formula & system & theory & remark & peak electron-impact total ionization cross section (TICS) [Å²] \\
\hline
gaseous In(SiCl3)Cl2 & name: dichloro(trichlorosilyl)indium & binary-encounter-Bethe (BEB) theory on G0W0 levels//ωB97X-D3(BJ) & this method missed its lab check & 23.1 \\
gaseous Se(OH)2 & name: dihydroxoselenium & binary-encounter-Bethe (BEB) theory on G0W0 levels//ωB97X-D3(BJ) & this method missed its lab check & 8.07 \\